Calculated properties

Within r2SCAN meta-GGA, Al substituting for Ge at an undissociated screw dislocation in Ge (Fd-3m) (Burgers vector 1/2⟨110⟩, line along ⟨110⟩, core structure: glide set, reconstructed with a double period, one defect per 16.1 Å of line) is found to have a shortest interatomic distance to Al at the core in charge state -1 of 2.46 angstrom, a Löwdin charge on Al at the dislocation core in charge state -1 of 0.18 e, a distance of the lowest-energy site from the dislocation core centre, charge state -1 of 4.1 angstrom and an excess Voronoi volume, in the undecorated dislocation core, of the lowest-energy site for defect charge -1 of 1.6 %.